Computed values

Ba2ZnAl2 (Immm) was studied in r2SCAN (remark: elastically unstable), where its second-order elastic constant C11 equals 90.2 GPa, its second-order elastic constant C12 equals 15.0 GPa, its second-order elastic constant C13 equals 2.9 GPa, its second-order elastic constant C22 equals 43.7 GPa, its second-order elastic constant C23 equals 14.1 GPa and its second-order elastic constant C33 equals 60.7 GPa.
Within r2SCAN, CaLaY2Ru (P4/mmm) is found to have an electronic DOS at the Fermi energy of 0.75 per eV per atom.
Within r2SCAN, SrGa2Si2 (P-3m1) is found to have a 4s orbital population per Ga atom (occupied states) of 1.1, a barycentre of the filled part of the Ga 4s band referenced to the Fermi energy of -7.15 eV, a 4p orbital population per Ga atom (occupied states) of 2.0, a barycentre of the filled part of the Ga 4p band referenced to the Fermi energy of -4.24 eV, a 3p orbital population per Si atom (occupied states) of 3.3 and a barycentre of the filled part of the Si 3p band referenced to the Fermi energy of -2.77 eV.
PmPdSb (F-43m) was studied in r2SCAN+rVV10, where its formation enthalpy equals -1.24 eV/atom.